## monoclinic K2CaSnO4 (potassium calcium tin oxide) [P2/m]
G0W0 with the Bethe-Salpeter equation (from r²SCAN) results
computed optical band gap (G0W0-BSE): 3.92 eV
energy of the lowest-lying direct excitonic state at the G₀W₀+BSE level: 3.92 eV
computed binding energy of the exciton associated with the optical gap: 0.45 eV

## monoclinic Cl2HgO2Pb2 [C2/m]
HSE06+D3 results
magnetic moment per atom: 0.0 μB per atom

## tetragonal MgGa2Te4 (magnesium gallium telluride) [I-4]
HSEsol results
volume: 31 A^3/atom

## orthorhombic YBeScO4 (yttrium beryllium scandium oxide) [Pnma], compare: mixture
LDA against the same mixture results
LDA energy relative to the mixture of competing phases: 31 meV/atom

## orthorhombic Ti3Fe2BeGe3 (titanium iron beryllium germanide) [Pmmn]
r²SCAN+rVV10 results
density: 6.38 g/cm³
E_coh per atom: 5.01 eV per atom
DOS(E_F): 0.48 per eV per atom

## triclinic B2NdO8Tc [P-1]
r²SCAN+rVV10 results
incompressibility: 40 GPa

## tetragonal NbWS (niobium tungsten sulfide) [P4/nmm]
r²SCAN+rVV10 results
volume: 16 A^3/atom

## monoclinic PdPtBr4 (palladium platinum bromide) [P2/c]
HSE06+D3 results
computed E_g^dir: 1.99 eV
computed band gap in the presence of spin-orbit coupling: 1.43 eV
density: 6.45 g/cm³
formation energy ΔE_cp relative to the most competing phases: 23 meV/atom

## orthorhombic ScFe2Ge2 (scandium iron germanide) [Pbcm]
PBE results
maximum local magnetic moment: 1.96 Bohr magnetons
saturation magnetic polarisation J_s: 0.00 T
E(lowest non-FM order) − E(FM): -51 meV per magnetic atom

## trigonal F3H2K [P3_121]
r²SCAN+rVV10 results
density: 1.89 g/cm³
formation energy ΔE_cp relative to the most competing phases: 48 meV/atom
E_coh per atom: 3.56 eV per atom
expt.: F3H2K (phase not stated): density = 2.06 g/cm³

## tetragonal In2AlBr6 (indium aluminum bromide) [P-4]
r²SCAN+rVV10 results
volume: 34 A^3/atom

## Rb2O2 [Immm]
r²SCAN results
high-frequency dielectric constant ε_∞ (r2SCAN): 2.59